Calculated properties

Q: What does r2SCAN+D4 give for ZnCd₂Hg₃S₃Te₃ [No. 8] (remark: doubtful: it includes the strain energy of another functional's geometry)?
A: The energy of mixing from CdHgSTe and ZnHgSTe in the R3m structure is -0.082 meV/atom.